| compound | symmetry | case | functional | remark | result |
|---|---|---|---|---|---|
| α-cristobalite SiO2(101) slab bearing 4.9 single silanols (≡Si-OH) per square nanometer of surface | - | band of the Hf-O stretch of OH bonded to Hf (mixed with the motion of the slab's own bonds; the highest in wavenumber of 3 such; one mode per cell) at the reacting site before the step Hf-O-H* + SiH(NMe2)3 → Hf-O-SiH(NMe2)2* + HNMe2 (earlier: HfCl4 binds at O-H and loses Cl as HCl, then H2O replaces the grafted group's Cl with OH, releasing HCl (three times)), 1.6 nm² cell | DFT-PBEsol | such values missed their lab check in r2SCAN+rVV10; less sure, as it couples to atoms that were held | harmonic vibrational frequency 698 1/cm |
| hydroxylated monoclinic HfO2(-111), with 2.3 terminal OH and 2.3 bridging OH per nm² | - | surface O atom (bonded to 3 Hf, and to Si of the adsorbate; 1.3 Å below the adsorbate-free surface's top heavy atom) beside the adsorbed product of the step O-Si(OEt)3* + H2O → O-Si(OH)(OEt)2* + EtOH (earlier: Si(OEt)4 binds at O-H and loses OEt as EtOH), coverage 0.76 per nm² | HSE06 ΔSCF on r²SCAN+rVV10 geometries | its lab check passed, but had no case like this; the product may have lower forms | O 1s core-level binding energy (CLBE, from the surface's pre-adsorption vacuum level, aligned to one measured peak) 535.46 eV; O 1s binding energy shift relative to the substrate peak 0.27 eV |
| hexagonal ruthenium | P63/mmc | substitutional-interstitial Ti-N pair (Ti on the Ru site), 96-site supercell, 3.36 Å apart, sharing 3 host neighbours, N beside 6 Ru | DFT-r2SCAN | - | minimum N-Ru distance 2.00 Å |
| β-Si3N4(0001) terminated with 6.0 NH2/nm² and 6.0 NH/nm² | - | etch step (*N)2(*NH)SiF + HF(g) → (*N)2SiF2···*NH2 (HF adding across the Si-N back bond (to *NH), with a neighbouring group of the surface as the proton's relay), 1.50 nm² cell | transition-state theory on HSE06-D3(BJ)//r²SCAN+rVV10 | r2SCAN+rVV10 missed its lab check on barriers; a higher saddle may lie on the way; other bonds change too | log10 of the reaction rate per free site (s⁻¹) from the gas at 1 Torr and 250 °C -5.0; log10 of the reaction rate per free site (s⁻¹) from the gas at 1 Torr and 600 °C -2.3; lg(k/s⁻¹) at 25 °C, reactant already adsorbed -11.5; lg(k/s⁻¹) at 250 °C, reactant already adsorbed -1.5; lg(k/s⁻¹) at 600 °C, reactant already adsorbed 3.9 |
| hexagonal lanthanum oxide | P-3m1 | Sb(La), net spin 1 μB at charge -1 and 0 μB at charge -2, in a metastable form at charge -2 | DFT-HSE06 | one charge is never the lowest (negative U); such barriers missed their lab check, and real ones can be far lower | classical electron trapping barrier from configuration-coordinate potential energy curves, defect charge -1 before capture 0.01 eV; Marcus activation energy for electron capture by the defect in charge state -1 0.02 eV |
| hexagonal zirconium | P63/mmc | scandium on the zirconium site at the prism-plane a-type edge dislocation, Burgers vector 1/3⟨11-20⟩, line along [0001], glide plane (1-100), one defect per 10.2 Å of line | DFT-PBEsol | - | d_NN(Sc) at the dislocation core 3.08 Å; q_Löwdin(Sc) at the dislocation core 0.38 e; distance of the lowest-energy site from the dislocation core centre 4.3 Å; ΔV/V (Voronoi) of its most favorable site in the clean core 3.7 % |
| Si0.5Ge0.5(100)-(2×1) surface, each dimer atom capped by one H | - | etch step F2(g) → 2 F (together on the site's own Si), with the surface's Ge-Si and Si-H parted, and Ge-H formed (the first reaction of F2 near the Si-Ge dimer bond of (*Ge)2(*GeH)SiH), near the site: one Ge atom starts bonded to H at 1.54, Si at 2.40, Si at 2.41, Si at 2.44 Å, 1.22 nm² cell | HSE06-D3(BJ)//r²SCAN+rVV10 | not checked against measurements; one random arrangement of the alloy; other bonds change too | ΔE from the separated reactants to the product -7.15 eV |
| polar Pca2₁ HfO2 containing Er on 6.25% of cation sites together with compensating O-site vacancies on 1.56% of O sites | - | clamped to the polar phase's (001) plane at 0% biaxial strain, in its own lowest orientation, one quasi-random Hf30Er2O63 cell | HSE06 on r²SCAN+rVV10 geometries | not checked against measurements; 4f levels left out | highest occupied electronic level measured from that of the polar Pca2_1 film, with energies lined up at the anions 0.00 eV; conduction-band offset relative to the polar Pca21 film (anion-aligned) 0.00 eV |
| cubic ruthenium aluminide | Pm-3m | free-standing [111] NW (diameter 0.44 nm), 6 atoms per repeat, as Al3Ru3, 300 K, current along the wire | DFT-r2SCAN | not checked against measurements; magnetic here, unlike the bulk, perhaps spuriously; another spin state competes; another spin state is nearly tied, and may conduct very differently | ballistic conductance G with a rigid -0.2 eV shift of the Fermi level 1.77 G₀; ballistic conductance G with a rigid -0.1 eV shift of the Fermi level 1.09 G₀; ballistic conductance G with a rigid +0.1 eV shift of the Fermi level 2.16 G₀; ballistic conductance G with a rigid +0.2 eV shift of the Fermi level 2.01 G₀ |
| GaN(0001) with an Cl to top-Ga ratio of 3:4 | - | one impact of a neutral 15 eV Ar atom, incident along the normal, aimed at a point 0.1 Å from the middle of the widest gap between the top atoms, on a line that passes 0.89 Å from Ga 0.1 Å below the top and 0.96 Å from N 0.7 Å below the top, slab at 0 K, depths below the host's highest atom, negative above it | r²SCAN molecular dynamics | one trajectory, not a mean | potential energy gained by the system at time 1.3 fs -0.03 eV; potential energy gained by the system at time 8.9 fs 0.09 eV; potential energy gained by the system at time 16.6 fs 0.78 eV; potential energy gained by the system at time 24.7 fs 2.65 eV; potential energy gained by the system at time 33.5 fs 4.45 eV; potential energy gained by the system at time 43.6 fs 5.18 eV |
| Mg on Ru's site in amorphous Ru50Ti50 | - | mean over sites | RPBE on r²SCAN geometries | the same calculation in r2SCAN missed its lab check; a learned potential made the glass; only 2 sites gave a value; sites were chosen for an easy hop of the host's atom | difference in vacancy-mediated diffusion activation energy from Ru self-diffusion, taken as barrier difference less vacancy binding energy -0.13 eV |
| amorphous 1:1:2 indium-gallium-zinc oxide | - | O atom (bonded to 1 Ga and 2 Zn; 2.84 Å from the defect) at an O vacancy holding two H (charge 0; as two H on metals; the missing O was bonded to 1 Ga and 2 Zn; nearest metals Ga at 1.9 Å, Zn at 1.9 Å, Zn at 2.1 Å, Zn at 3.1 Å and Ga at 3.3 Å) | HSE06 on r²SCAN geometries | such values missed their lab check; a learned potential made the glass | ¹⁷O C_Q -2.73 MHz |